Computed values

TaMo2 (Fmmm); MACE-MPA-0 (machine-learned potential); formation energy -0.1 eV per atom
TaNbC (P3m1); WC (remark: doubtful: it includes the strain energy of another functional's geometry); formation energy -0.6 eV per atom
rhombohedral SbGaSe2Te (R3m, #160), sheet, number of layers: 1; optB88-vdW (remark: doubtful: it includes the strain energy of another functional's geometry); formation energy -0.2 eV per atom
monoclinic TiZrPTe2 (C2/m, #12); SevenNet-l3i5 (machine-learned potential) (remark: doubtful: it includes the strain energy of another functional's geometry); formation energy -1.0 eV per atom
Na3BaSr2P3 (Amm2); PBE; formation energy -0.8 eV per atom
orthorhombic Ti3NbN4 (Cmmm, #65); LDA (remark: doubtful: it includes the strain energy of another functional's geometry); formation energy -2.0 eV per atom
orthorhombic WHf2ReSe8 (Pmm2, #25); PBE (remark: doubtful: it includes the strain energy of another functional's geometry); formation energy -0.7 eV per atom
wurtzite AlP (P63mc); PET-MAD-S 1.6+D3(BJ) (machine-learned potential); formation energy -0.7 eV per atom; vs lab value: AlP (zinc blende, F-43m): formation enthalpy = -167 kJ/mol (298 K)
triclinic HgZnSnSeS3 (P1, #1); PET-OMAD-S (machine-learned potential); formation energy -0.4 eV per atom
orthorhombic SiO2 (Pna2_1, #33); PBE (remark: doubtful: it includes the strain energy of another functional's geometry); formation energy -2.8 eV per atom; vs lab value: SiO2 (phase not stated): formation enthalpy = -911 kJ/mol
tetragonal ordered In0.5Al0.5N (I-42d, #122); PET-OMAD-S (machine-learned potential); formation energy -0.7 eV per atom
orthorhombic ThCoGa4 (Cmcm, #63); r2SCAN; formation energy -0.5 eV per atom